Relaxed structures from a DFT study of N on O's site near the interface of amorphous Al2O3 on amorphous InGa3Zn2O8

They can include metastable forms and reference structures, such as a clean host or a free molecule. Learned potentials proposed many of the starting structures, and made any amorphous part.

A periodic cell (Al104Ga60In20NO315Zn40, charge +5), relaxed in HSE06:
540
Lattice="11 11 0 -11 11 0 0 0 25.3497" pbc="T T T"
Ga -2.54 14.882 0.108
Ga -2.634 3.889 0.226
O 0.246 9.909 0.226
Ga -5.716 16.164 0.236
O 7.868 9.291 0.261
O -3.159 9.425 0.257
O 0.288 20.959 0.259
In 2.625 14.886 0.382
In 2.443 4.025 0.498
Zn -7.378 11.813 0.649
Zn 7.49 11.273 0.706
Zn 3.611 11.589 0.68
Zn -3.339 11.46 0.774
O 6.19 6.773 0.946
O -5.116 7.177 0.942
Ga -1.438 9.113 0.88
Ga -1.38 20.118 0.88
Ga 5.594 16.2 0.959
O -1.947 16.443 0.981
Ga 3.293 18.318 0.973
O 3.682 5.607 1.099
In -0.163 6.206 1.138
O 3.739 16.514 1.07
In 0.034 17.171 1.077
O 1.477 18.715 1.144
O -2.131 5.467 1.203
Ga 3.16 7.412 1.196
O 5.76 14.141 1.188
O -5.122 14.37 1.177
O 1.348 7.754 1.257
O -1.828 13.754 1.403
Zn 0.138 13.856 1.517
O -1.995 2.856 1.617
O 2.963 13.249 1.645
O -8.006 13.407 1.648
Zn -0.06 2.921 1.732
O 3.266 9.931 1.669
O 0.431 11.941 1.718
O 0.31 1.008 1.798
Zn 1.381 9.968 1.865
Zn -9.673 10.129 1.907
O -7.826 10.438 1.92
O -1.976 10.562 2.118
O 8.976 10.559 2.1
O 6.265 11.336 2.224
O 0.764 4.613 2.281
O -1.215 7.824 2.303
O -4.462 11.739 2.329
O 0.791 15.506 2.282
O -1.032 18.846 2.256
Ga 5.968 13.083 2.635
Zn -2.47 17.471 2.573
O 4.189 7.769 2.729
O -7.07 7.946 2.653
O -5.051 5.429 2.827
Zn -2.733 6.463 2.813
Ga 5.852 6.989 2.78
Ga -4.947 13.475 2.76
Ga -5.373 7.261 3.029
Ga -0.728 11.456 3.113
Zn -1.899 14.54 3.091
O 7.359 7.912 3.19
Ga 10.135 11.481 3.219
Zn -2.364 3.709 3.27
O -3.773 8.059 3.309
Ga 3.923 9.65 3.363
In 7.314 9.941 3.423
In -3.726 10.091 3.37
Ga 2.794 12.977 3.437
Ga -8.06 13.127 3.424
Ga -7.196 9.831 3.469
O 0.347 9.914 3.597
O 0.354 20.964 3.657
Ga -0.359 8.188 3.882
O 4.573 13.526 3.889
O 7.181 13.546 3.931
O -4.895 16.508 3.916
O 1.014 17.823 3.95
Ga -0.233 19.152 3.894
Ga 1.219 4.987 4.032
O 2.968 11.253 3.988
O -6.298 13.361 4.01
O -3.623 13.953 4.041
Ga 1.166 15.905 4.03
O -1.838 16.236 3.962
O 0.871 6.864 4.072
Zn 4.774 15.594 4.058
O -1.102 12.912 4.19
O -1.112 2.03 4.285
O -2.414 5.268 4.35
Zn 2.903 18.165 4.304
O 1.753 3.112 4.363
O 5.467 9.741 4.356
O -5.606 10.042 4.365
O -7.995 11.549 4.484
O 1.678 13.898 4.552
O 3.009 16.193 4.654
O 8.693 10.842 4.775
O -2.449 10.789 4.901
O -5.941 7.207 4.995
O -7.98 8.979 4.999
Zn 1.715 10.276 4.996
O 2.857 5.421 5.059
Zn 4.674 5.855 5.091
O 3.106 8.834 5.095
Zn -9.377 10.324 5.145
Ga -2.94 12.595 5.192
Ga 8.121 12.605 5.204
In -3.337 15.757 5.277
Zn 2.173 7.215 5.508
Ga -6.346 12.117 5.477
O -1.066 19.085 5.525
O -0.985 8.18 5.611
Ga 5.282 13.337 5.623
O 0.347 15.707 5.733
O 0.385 4.743 5.773
Zn -0.332 13.841 5.775
O 5.668 15.142 5.81
Zn -0.571 3.079 5.882
Ga -6.075 8.901 5.882
Ga 4.856 8.958 5.916
O -4.542 12.111 6.08
O 6.503 12.071 6.1
In -3.445 4.996 6.166
O 5.383 7.256 6.234
In 2.291 3.732 6.306
Zn -0.658 17.292 6.302
Zn -0.488 6.384 6.445
In 2.332 14.928 6.406
O -2.454 2.92 6.539
In 9.213 9.794 6.541
O -2.336 13.864 6.453
In -2.204 9.527 6.56
O 0.826 10.578 6.62
Zn 4.514 17.17 6.55
O -7.179 13.381 6.73
O 0.453 21.23 6.673
O 7.215 9.287 6.838
O -6.48 10.64 6.835
O 3.761 13.234 6.769
O -5.765 15.671 6.842
O -2.61 16.851 6.935
O -4.211 9.105 6.95
Zn 7.099 7.368 7.173
O 1.231 7.318 7.277
O 4.641 10.189 7.258
Zn 2.033 11.899 7.301
O 0.796 2.48 7.361
O -2.032 5.834 7.371
O 0.934 13.532 7.386
O -6.719 8.15 7.56
Ga 0.683 9.067 7.648
Ga 6.433 10.798 7.579
Ga -4.647 10.864 7.575
O -4.889 5.991 7.662
Zn -9.709 11.605 7.733
O 3.269 16.236 7.676
O 0.656 17.908 7.682
O 3.406 5.128 7.824
Ga 0.65 19.684 7.829
N 4.634 4.94 7.868
O 8.559 11.303 8.049
O -2.617 11.168 8.052
O -1.05 9.06 8.371
Ga -7.244 9.785 8.425
Ga -6.749 12.889 8.429
In -3.049 13.342 8.411
Ga 4.379 12.942 8.518
In 7.957 13.345 8.55
O -1.046 20.097 8.576
O 6.074 12.316 8.715
O -5.001 12.387 8.713
In -4.947 7.817 8.784
O -9.008 9.36 8.803
O -8.006 11.632 8.791
Zn 2.157 17.286 8.822
Zn 2.36 7.275 8.946
O 3.154 11.639 8.916
Zn -2.424 16.295 8.944
O 4.147 7.929 9.01
O 1.879 9.359 8.983
Ga 3.878 9.774 8.98
Ga 0.241 2.731 9.14
Ga 0.261 13.773 9.108
O -3.942 15.097 9.144
Ga 5.419 15.884 9.056
O -3.928 4.1 9.249
Zn -2.299 5.254 9.176
O -3.447 18.387 9.162
O -5.491 9.883 9.311
O -1.424 14.424 9.311
O 0.132 0.812 9.537
O -1.408 3.324 9.529
O 4.286 14.422 9.565
Ga 9.467 10.891 9.703
Ga -1.571 10.968 9.693
O 0.025 11.959 9.68
Ga -5.551 15.458 9.746
O 5.683 9.955 9.767
O -6.783 14.099 9.847
O 1.415 15.066 9.843
O 1.442 3.928 9.852
O -3.262 7.36 9.91
Ga -1.565 8.026 9.856
Ga -1.838 19.017 9.865
O -6.179 6.367 10.011
O -0.855 6.37 10.104
In 5.814 7.901 10.218
Zn 1.689 11.049 10.178
Zn -9.188 10.895 10.278
O -1.428 17.315 10.438
Zn -4.822 11.394 10.512
O -2.87 12.131 10.475
O 8.235 12.113 10.538
O 1.694 17.846 10.636
O 5.004 5.881 10.697
Zn 6.364 11.479 10.703
Ga 2.906 14.459 10.826
Ga 2.717 3.149 10.943
O 2.041 6.844 10.879
O -1.274 9.546 10.943
O 9.448 9.466 11.053
In 0.434 5.325 11.245
O 2.975 9.876 11.192
In 0.302 16.39 11.222
O -8.1 9.671 11.256
O 2.316 12.781 11.397
O -8.796 12.506 11.471
In -1.862 2.601 11.744
In -1.909 13.542 11.715
Ga 3.567 6.115 11.766
Zn -3.193 6.371 11.761
Ga 4.485 17.36 11.826
Ga 2.103 19.177 11.88
Ga 2.177 8.488 12.04
O 3.581 15.671 12.037
O -0.056 3.506 12.134
O 6.529 7.535 12.062
O -5.783 11.93 12.082
O 5.27 12.193 12.111
O -0.127 14.513 12.079
Zn -2.91 17.284 12.12
O 3.104 4.403 12.233
O -2.727 4.547 12.163
O -2.871 15.389 12.185
O -4.911 6.981 12.437
Zn 3.602 11.328 12.376
Zn -7.387 10.958 12.514
Ga 1.003 12.507 12.746
O -0.77 0.957 12.837
Ga -1.176 9.197 12.839
O -0.759 11.994 12.801
Ga 1.008 1.346 12.904
O -2.501 7.916 12.918
O 3.458 18.446 12.939
Ga -1.124 20.161 12.915
O 3.519 7.515 12.958
O 0.601 8.378 13.018
O 0.592 19.324 13.008
O 0.539 5.666 13.3
O 0.429 16.658 13.3
O -2.296 18.767 13.302
O 1.955 11.011 13.415
Ga -4.862 12.716 13.439
Ga 6.196 12.924 13.486
Ga -4.229 8.286 13.608
Ga 6.92 8.418 13.623
O -9.034 10.91 13.556
O -3.018 13.016 13.62
O 8.04 13.141 13.618
O -5.049 14.554 13.609
O 6.037 14.742 13.694
Al -3.134 4.152 13.847
O -4.423 10.082 13.839
O 6.701 10.197 13.818
Zn -6.878 15.015 13.815
Zn 4.145 15.133 13.772
Al 0.177 4.04 13.929
Al -3.224 14.971 13.871
Al 0.115 15.033 13.901
O 1.351 2.688 14.04
O 1.357 13.753 13.984
Al 0.675 7.072 14.297
Al 0.649 18.056 14.302
O -1.288 10.027 14.469
O 9.748 10.03 14.533
O -1.466 4.006 14.638
Ga -1.569 11.921 14.616
Ga 9.44 11.928 14.64
O -1.519 14.914 14.602
O -3.507 16.571 14.735
O -3.467 5.651 14.816
Al -7.256 7.49 14.813
Al 3.781 7.497 14.823
O 4.237 5.692 14.947
O 5.817 7.625 15.001
O 3.401 9.303 15.034
O 4.232 16.713 14.998
O -5.204 7.628 15.117
O -7.563 9.277 15.111
Al 2.037 10.475 15.085
O 2.123 6.794 15.204
Al -8.933 10.429 15.222
O -5.485 12.332 15.175
O 5.543 12.419 15.175
O 2.099 17.775 15.195
O -0.652 7.293 15.384
Al -4.504 10.836 15.405
Al 6.513 10.92 15.383
O 3.321 3.417 15.541
O 3.314 14.434 15.489
O -0.609 18.266 15.476
Al -5.1 5.81 15.635
Al -5.102 16.791 15.591
Al -2.215 17.502 15.693
Al 1.514 2.499 15.83
O 0.881 4.302 15.773
Al 2.557 5.129 15.838
Al -2.212 6.511 15.798
Al 1.509 13.493 15.78
O 0.832 15.28 15.772
Al 2.541 16.127 15.825
O -0.44 1.91 15.914
O -0.421 12.882 15.868
Al -1.014 9.008 15.987
O 0.738 9.65 16
O -2.909 11.365 15.964
O 8.098 11.42 15.971
O 2.35 11.94 15.999
Al -0.997 19.98 16.032
O -2.705 8.241 16.102
O -8.661 11.947 16.061
O -2.712 19.22 16.079
O 0.738 20.623 16.085
Al -6.181 13.683 16.204
Al 4.813 13.744 16.206
Al -1.182 3.548 16.414
Al -1.159 14.531 16.385
O -5.129 15.116 16.436
O 5.774 9.798 16.492
O 5.85 15.162 16.509
O -5.221 9.784 16.586
Al 6.629 8.215 16.715
Al 4.107 9.362 16.67
Al -4.352 8.212 16.781
Al -6.88 9.313 16.769
O 4.1 7.637 16.932
O -1.966 16.171 16.892
O -2.86 2.894 17.014
O -1.943 5.184 16.969
O -6.912 7.6 17.006
O -2.84 13.857 16.972
O -4.272 17.377 17.135
O -4.228 6.383 17.195
Al -3.617 15.414 17.333
Al -3.632 4.453 17.398
Al -2.94 12.209 17.521
Al 8.062 12.239 17.536
O 2.658 5.309 17.582
O -8.035 10.185 17.643
O 2.996 10.187 17.63
O 2.626 16.289 17.567
Al 1.233 9.619 17.726
O -6.616 12.948 17.697
O 4.384 12.963 17.683
O 1.639 13.562 17.726
O 1.641 2.587 17.762
Al 1.223 20.613 17.808
Al -8.237 12.018 17.926
Al 2.777 12.014 17.892
Al 2.96 6.977 18.13
O -0.709 9.129 18.063
O -0.73 20.124 18.121
O -0.575 3.478 18.198
O 1.5 7.959 18.207
O -0.569 14.466 18.175
Al 2.933 17.944 18.151
O 6.618 11.617 18.34
O 1.487 18.945 18.262
Al 1.332 4.329 18.393
O 6.932 8.539 18.437
O -4.374 11.63 18.362
Al 1.305 15.318 18.36
Al 0.028 1.815 18.547
O -4.042 8.532 18.505
O -1.514 11.819 18.489
O 9.456 11.83 18.534
Al 0.046 12.793 18.522
O 0.258 5.716 18.646
O -9.995 11.226 18.578
O 1.036 11.199 18.554
O 0.236 16.711 18.626
Al -1.431 16.05 18.932
Al -3.654 17.836 18.895
Al -1.42 5.061 18.956
Al -3.628 6.836 18.97
Al -0.123 7.436 18.956
O -3.409 15.773 19.05
Al -0.153 18.424 18.967
O -3.398 4.807 19.116
O -1.876 6.873 19.074
O -1.909 17.847 19.05
Al -5.793 12.552 19.233
Al 5.22 12.568 19.222
Al -1.426 10.245 19.334
Al -4.521 10.067 19.4
Al 6.491 10.066 19.357
Al 9.553 10.25 19.373
O -6.181 9.362 19.644
O 4.886 9.328 19.742
O -7.535 11.934 19.696
O 3.496 11.914 19.67
O 3.556 6.809 19.764
O 3.592 17.775 19.756
O 2.077 15.211 20.037
O 2.065 4.218 20.088
O 6.065 6.444 20.063
O -4.915 6.462 20.137
O 6.04 13.93 20.141
O 0.619 1.921 20.243
O 8.045 10.017 20.245
O -2.922 10.107 20.227
O 0.636 12.873 20.22
O -4.999 13.92 20.155
Al 1.16 11.115 20.449
Al -9.875 11.172 20.469
Al -4.736 15.699 20.468
Al -5.988 7.847 20.627
O -8.785 9.739 20.605
O 2.292 9.698 20.64
O -5.22 11.46 20.636
O 5.813 11.475 20.634
Al 6.254 15.72 20.551
O -1.137 4.696 20.682
O 0.303 7.506 20.676
Al 5.029 7.803 20.689
O -0.398 10.297 20.727
Al -7.104 10.473 20.698
Al 3.946 10.491 20.695
O -1.103 15.674 20.651
O 0.263 18.499 20.689
Al 3.055 5.516 20.835
Al 3.072 16.494 20.821
O -0.439 21.363 20.772
Al 1.507 13.985 21.202
Al 1.445 3.027 21.276
O 4.508 4.713 21.496
Al 0.125 5.827 21.513
Al -4.372 12.808 21.494
Al 6.655 12.837 21.473
O 4.493 15.632 21.456
Al 0.174 16.793 21.504
Al 1.827 19.146 21.528
Al 1.851 8.109 21.553
O -4.67 8.631 21.627
O 6.358 8.462 21.767
O 1.874 6.215 21.925
O -7.294 8.171 21.889
Al 7.712 9.501 21.916
Al -3.296 9.599 21.887
O -2.683 13.333 21.908
O -3.669 15.898 21.926
O 1.914 17.261 21.888
O 3.736 7.99 21.993
O 8.329 13.308 21.987
O -3.725 4.877 22.066
Al -2.024 15.138 22.07
Al -2.039 4.204 22.155
O 2.859 13.37 22.228
O -9.863 11.442 22.268
O 1.155 11.373 22.25
O 0.63 14.978 22.314
O 0.491 3.956 22.386
O -8.184 13.502 22.354
Al -0.247 10.158 22.54
O 4.071 10.818 22.526
O -6.973 10.925 22.525
Al -0.25 21.201 22.572
O -1.795 9.072 22.683
Al 4.261 14.356 22.657
Al -6.744 14.457 22.717
O -1.756 20.051 22.692
O -1.116 6.036 22.761
O -3.798 11.126 22.84
O -1.042 16.985 22.782
O 7.207 10.989 22.915
O 5.74 13.422 22.862
O -5.307 13.455 22.868
O 0.925 8.807 23.038
Al 2.634 11.75 23.032
O 0.942 19.864 23.031
Al -8.4 11.835 23.061
Al -4.213 16.759 23.343
Al -2.421 12.379 23.406
Al -4.328 5.777 23.481
Al -1.667 7.489 23.494
Al -6.677 7.971 23.497
Al 8.5 12.3 23.458
Al -1.567 18.465 23.484
O -5.873 6.463 23.641
Al 4.28 7.832 23.627
Al 5.509 10.657 23.595
Al -5.501 10.825 23.563
O -0.933 11.476 23.798
O -1.579 14.651 23.82
O 5.204 6.332 23.882
O 10.048 11.496 23.858
O -1.68 3.795 23.951
O -3.315 7.135 24.029
Al 0.178 14.926 23.967
O -3.241 18.082 23.96
Al 0.08 3.988 24.052
O -5.516 9.172 24.211
O 5.468 9.004 24.33
O 4.149 14.438 24.411
O -6.777 14.724 24.503
O -4.166 15.439 24.579
O 2.92 7.968 24.738
O -8.005 8.125 24.66
O 2.195 11.462 24.679
O -8.85 11.617 24.718
O -4.284 4.576 24.849
Al 1.096 8.405 24.789
O -3.354 12.912 24.82
Al 5.779 13.524 24.767
Al -5.095 13.607 24.762
Al 1.155 19.476 24.782
O 5.213 11.778 24.928
O -5.79 11.924 24.929
O 7.597 12.88 24.877
O 1.063 16.084 24.944
O -0.611 18.748 24.944
O 0.944 5.212 24.965
O -0.692 7.723 24.963
O 0.659 13.542 24.965
O 0.548 2.655 25.123
Al 6.768 8.025 25.098
Al -4.308 8.192 25.086
Al 0.467 11.728 25.109
Al 0.416 0.826 25.189
